| Formula | Space group | Case | Functional | Bader charge on I [e] | Bader atomic volume of iodine [Å^3] |
|---|---|---|---|---|---|
| RhSi (rhodium monosilicide) | Pnma | iodine interstitial defect (I_i), alternative low-energy site, I kicks out a host Si atom and occupies its site, coordinated by 6 Rh and 3 Si, 0.10 Å from the nearest ideal Si position, with host Si displaced off-lattice | r2SCAN meta-GGA | 0.18 | 19.5 |